First-principles data

AlBP2 (#160), applied [1-100]–[0001] shear of +1.2%
functional: HSE06
theoretical E_g^dir: 2.395 eV

Ti4SnGeAs2Te4 (#121)
functional: r²SCAN+D3(BJ)
remark: doubtful: the cell and its end members may not have kept one structure
alloy formation enthalpy from the P-4m2 parent compounds Ti2GeAsTe2 and Ti2SnAsTe2: 21.94 meV per atom